compound; symmetry; case; observed; functional; remark; result
adsorbed Al adatom on a free-standing single puckered layer of SnS; -; -; -; r2SCAN+rVV10; such values missed their lab check; "(+2/+1) CTL above the VBM 0.01 eV; (+2/+1) CTL below the CBM 1.86 eV; absolute (+2/+1) transition level (vacuum level = 0) -4.94 eV; (+1/-1) CTL above the VBM 1.37 eV; (+1/-1) CTL below the CBM 0.50 eV; absolute (+1/-1) transition level (vacuum level = 0) -3.59 eV"
monoclinic HfO₂; P2₁/c; Niᵢ center, total magnetic moment 0 μB for q = 0 and 1 μB for q = -1; -; HISS; "one charge is never the lowest (negative U); this method missed its lab check"; "(0/-1) CTL above the VBM 6.13 eV; (0/-1) CTL below the CBM 0.44 eV"
beta-Ga2O3; C2/m; Br on O's site, on the O site with 3 Ga neighbours at a mean 1.91 Å, net spin 1 μB at charge +2 and 0 μB at charge +1; -; DD-r2SCAN; one charge is never the lowest (negative U); "(+2/+1) CTL above the VBM 0.92 eV; (+2/+1) CTL below the CBM 4.62 eV"
an extra Sn atom in organosilicate glass (SiCOH) with one methyl group to three Si; -; mean over cells' lowest sites; -; r2SCAN meta-GGA; "not checked against measurements; the glass is a bond-switching model"; "(+2/+1) CTL above the VBM 2.06 eV; (+1/0) CTL above the VBM 2.92 eV"
single interstitial Rh atom in a-Y₂Si₂O₇; -; most stable site in each amorphous cell, cell-averaged; -; PBEsol on r2SCAN geometries; "not checked against measurements; a learned potential made the glass"; "(+3/+2) CTL above the VBM 0.97 eV; (+2/+1) CTL above the VBM 1.39 eV; (+1/-1) CTL above the VBM 2.48 eV"
α-quartz SiO2; P3221; B on Si's site next to S on O's site, in its lowest form at each charge; -; DD-r2SCAN; not checked against measurements; "(0/-1) CTL above the VBM 5.37 eV; linear pressure coefficient of ε(0/-1) − E_VBM -41 meV/GPa; ∂(E_CBM − ε(0/-1))/∂P 170 meV/GPa"
ScAl7N8; Cm; Pt on Al's site, an ordered alloy, on the 2a site with 4 N neighbours at a mean 1.91 Å; -; DD-RSH-CAM; "spin-orbit coupling matters here, and is left out; less sure for a partly filled d or f shell"; "(-1/-2) CTL above the VBM 3.85 eV; (-1/-2) CTL below the CBM 2.15 eV; (-2/-3) CTL above the VBM 4.50 eV; (-2/-3) CTL below the CBM 1.50 eV"
c-BAs; -; Bi_B center, total magnetic moment 1 μB for q = +1 and 0 μB for q = 0; -; HISS; this method missed its lab check; "(+1/0) CTL above the VBM 1.37 eV; (+1/0) CTL below the CBM 0.78 eV"
single interstitial Mo atom in a-TiSi₂O₆; -; most stable site in each amorphous cell, cell-averaged; -; DD-PBE0 on r2SCAN geometries; "not checked against measurements; a learned potential made the glass"; "(+3/+2) CTL above the VBM 3.64 eV; (+2/+1) CTL above the VBM 4.51 eV"
zinc-blende GaAs; F-43m; Fe on Ga's site, net spin 5 μB at charge 0 and 4 μB at charge -1; GaAs (F-43m): defect level above the valence band = 0.52 eV (for Fe, acceptor, 0/-, Ga site), defect level below the conduction band = 0.85 eV (for Fe, 218 K, acceptor, substitutional, DLOS); HISS; this method missed its lab check; "(0/-1) CTL above the VBM 0.16 eV; (0/-1) CTL below the CBM 1.56 eV"
ordered Mg₀.₁₂₅Zn₀.₈₇₅Se; F4̄3m; Si_Mg center, atomically ordered alloy; -; DD-RSH-CAM; -; "(+2/0) CTL above the VBM 2.25 eV; (+2/0) CTL below the CBM 0.95 eV"
rhombohedral YOF; R3̄m; Rh_Y center; -; r2SCAN with HSE06 band edges; "less sure for a partly filled d or f shell; the host's gap may be too narrow"; "(-1/-2) CTL above the VBM 3.76 eV; (-1/-2) CTL below the CBM 2.88 eV"
HfZrO4; Pc; N on O's site next to Y on Zr's site, an ordered alloy, in its lowest form at each charge; -; DD-r2SCAN; not checked against measurements; "(+2/+1) CTL above the VBM 2.00 eV; linear pressure coefficient of ε(+2/+1) − E_VBM -1 meV/GPa; ∂(E_CBM − ε(+2/+1))/∂P 15 meV/GPa"
ferroelectric LiNbO3; R3c; interstitial Pt; -; HSE06 hybrid DFT; "a lower state may be missing; spin-orbit coupling matters here, and is left out; less sure for a partly filled d or f shell; the host's gap is unsure; the guest may have taken a host atom's site; this method missed its lab check"; "(+5/+4) CTL above the VBM 0.73 eV; (+5/+4) CTL below the CBM 4.40 eV; (+4/+2) CTL above the VBM 3.25 eV; (+4/+2) CTL below the CBM 1.88 eV; (+2/0) CTL above the VBM 3.49 eV; (+2/0) CTL below the CBM 1.64 eV"
As₂Se₃; C2/m; Be_As center, Wyckoff position 4i, 6-fold coordinated by Se, average bond length 2.68 Å; -; HSE06 hybrid DFT; this method missed its lab check; "(+1/-1) CTL above the VBM 0.21 eV; (+1/-1) CTL below the CBM 0.81 eV"
wurtzite AlN; P6₃mc; W_Al center, total magnetic moment 2 μB for q = +1 and 3 μB for q = 0; -; HISS; "the spin is unsure; this method missed its lab check"; "(+1/0) CTL above the VBM 4.53 eV; (+1/0) CTL below the CBM 2.09 eV"